According to LDA, the (100) surface of ThOSe [P4/nmm] (4.0 Å film) has an ionization potential of 6.26 eV.
At the r²SCAN level, a neutral Zr-on-Hf antisite (Zr_Hf) in ZrHfN2 [P-6m2, No. 187] (under -1.2% of biaxial strain in the (0001) plane, 36-atom cell, from the pure elements) (remark: doubtful: it includes the strain energy of another functional's geometry) shows a ΔE_f of 0.13 eV.
According to PBEsol, a film with its surfaces parallel to the (110) planes of InAgYNa (about 8 Å thick, with Zn for the outermost In) has an electron work function of 3.21 eV.
According to SevenNet-0 (machine-learned potential), VNbTa2O8 [C222, No. 21] has a B_0 of 134 GPa.